First-principles data

RbLiCrO4 (P63), Zn substituting for Li, 1 in 6; PBEsol; substitution energy: 2.3 eV
BaCu2GeSe4 (P3121), Hg substituting for Cu, 1 in 6; SCAN (remark: doubtful: it includes the strain energy of another functional's geometry); substitution energy: 0.9 eV
tantalum digermanide (#153), In replacing Ge, 1 out of 18; PBEsol; substitution energy: 1.0 eV
ordered Hg$_{0.5}$Zn$_{0.5}$Se$_{0.25}$Te$_{0.75}$ (#115), As replacing Te (next to 2 Hg and 2 Zn), 1 out of 12; LDA (remark: doubtful: it includes the strain energy of another functional's geometry); substitution energy: 0.8 eV
SnTeS4, Bi substituting for Sn in a sheet, 1 in 12; r²SCAN (remark: doubtful); substitution energy: 1.0 eV
TiWP$_2$ (#164), Zr replacing W, 1 out of 9; GAM (remark: doubtful: it relaxed to a cell whose proportions differ from the given one's by over 8%); substitution energy: 0.0 eV
Zn4KP3 (R-3m), Cu_Zn defect (4-fold site), 1 out of 16; r2SCAN+D4+SOC (remark: doubtful: it includes the strain energy of another functional's geometry); substitution energy: 0.5 eV
Hf$_2$CSb (#166), N replacing C, 1 out of 7; r²SCAN; substitution energy: -1.0 eV
HfPd6Al (P4/mmm), Ta substituting for Hf, 1 in 4; HSE06; substitution energy: 1.4 eV
Ca$_2$Ru$_2$O$_7$ (#141), Ga replacing Ca, 1 out of 8; r2SCAN-L (remark: doubtful: it includes the strain energy of another functional's geometry); substitution energy: 1.6 eV
silver tetrathioarsenate (#31), Ga replacing As, 1 out of 4; r2SCAN+D3(BJ); substitution energy: -0.4 eV
MgLa$_2$GeO$_6$ (#148), Cr replacing Ge, 1 out of 4; r2SCAN+rVV10; substitution energy: -0.4 eV
CdHg2Zn2Te5 (P1), Li substituting for Zn (site 2 of 2), 1 in 6; r²SCAN; substitution energy: -0.4 eV
Hf$_3$Ta$_4$NbC$_8$ (#8), P replacing C (site 2 of 8), 1 out of 24; r²SCAN; substitution energy: 1.3 eV
tetragonal Pt$_3$Al (#127), Lu replacing Pt (site 2 of 3), 1 out of 24; PBEsol; substitution energy: -1.6 eV
zinc metagermanate (#62), Ga replacing Zn, 1 out of 8; PBEsol (remark: doubtful); substitution energy: 0.6 eV